First-principles data

formula & symmetry & measured & method & result \\
\hline
Lu2Ni3Si5 & Ibam & - & r²SCAN & mass per unit volume 7.71 g/cm3; E$_{hull}$ (compound itself excluded from the hull) -6 meV/atom; cohesive energy (E$_{coh}$) 5.36 eV atom⁻¹; D(E$_F$) 0.24 per eV per atom \\
Pb(PF$_6$)F & P-1 & - & r2SCAN+rVV10 & mass per unit volume 5.67 g/cm3; E$_{hull}$ (compound itself excluded from the hull) -47 meV/atom; cohesive energy (E$_{coh}$) 4.25 eV atom⁻¹ \\
LaSbTe & P4/nmm & - & r2SCAN+rVV10 & mass per unit volume 6.89 g/cm3; E$_{hull}$ (compound itself excluded from the hull) 13 meV/atom; cohesive energy (E$_{coh}$) 4.64 eV atom⁻¹; D(E$_F$) 0.15 per eV per atom \\
Co$_4$Fe$_3$S$_8$ & P222 & - & r²SCAN & mass per unit volume 3.84 g/cm3; E$_{hull}$ (compound itself excluded from the hull) 60 meV/atom; cohesive energy (E$_{coh}$) 4.25 eV atom⁻¹ \\
Mo2FeB2 & Pbam & Mo2FeB2 (P4/mbm): density = 8.441 g/cm³ & r²SCAN & mass per unit volume 8.46 g/cm3; cohesive energy (E$_{coh}$) 6.08 eV atom⁻¹; D(E$_F$) 0.355 per eV per atom \\
Ba3Er2O6 & Cmce & - & r²SCAN & mass per unit volume 6.94 g/cm3; E$_{hull}$ (compound itself excluded from the hull) 28 meV/atom \\
Mn$_3$InC & Pm-3m & - & r²SCAN & mass per unit volume 7.10 g/cm3; E$_{hull}$ (compound itself excluded from the hull) -43 meV/atom; cohesive energy (E$_{coh}$) 4.05 eV atom⁻¹; D(E$_F$) 0.47 per eV per atom \\
Ruddlesden-Popper Sr$_3$Fe$_2$O$_6$ & I4/mmm & - & HSE06 & mass per unit volume 5.16 g/cm3 \\
Na$_5$BO$_4$ & Pmmn & - & PBE & mass per unit volume 2.52 g/cm3; E$_{hull}$ (compound itself excluded from the hull) 168 meV/atom; cohesive energy (E$_{coh}$) 3.98 eV atom⁻¹ \\
PtTh2Cl2 & P-3m1 & - & r²SCAN & mass per unit volume 8.15 g/cm3; E$_{hull}$ (compound itself excluded from the hull) 8 meV/atom; cohesive energy (E$_{coh}$) 5.81 eV atom⁻¹; D(E$_F$) 0.49 per eV per atom \\
Zr$_4$V$_2$O$_{11}$ & C2/m & - & PBE & mass per unit volume 4.72 g/cm3; cohesive energy (E$_{coh}$) 7.11 eV atom⁻¹ \\
Ba2SbI & Fm-3m & - & r2SCAN+rVV10 & mass per unit volume 5.68 g/cm3; E$_{hull}$ (compound itself excluded from the hull) 76 meV/atom; cohesive energy (E$_{coh}$) 3.77 eV atom⁻¹ \\
Ti$_2$CrB$_6$ & P6/mmm & - & r²SCAN & mass per unit volume 4.74 g/cm3; E$_{hull}$ (compound itself excluded from the hull) 13 meV/atom; cohesive energy (E$_{coh}$) 6.40 eV atom⁻¹; D(E$_F$) 0.22 per eV per atom \\
SrCrO4 & I41/a & SrCrO4 (monoclinic, P21/c): density = 3.895 g/cm³ (288 K) & r2SCAN+rVV10 & mass per unit volume 4.14 g/cm3; E$_{hull}$ (compound itself excluded from the hull) 10 meV/atom; cohesive energy (E$_{coh}$) 5.43 eV atom⁻¹ \\
Li2HfAs2 & P-3m1 & - & r2SCAN+rVV10 & mass per unit volume 6.26 g/cm3; E$_{hull}$ (compound itself excluded from the hull) -38 meV/atom; cohesive energy (E$_{coh}$) 4.19 eV atom⁻¹; D(E$_F$) 0.05 per eV per atom \\
CsP2N3F2 & P31m & - & r²SCAN & mass per unit volume 3.59 g/cm3; E$_{hull}$ (compound itself excluded from the hull) -35 meV/atom \\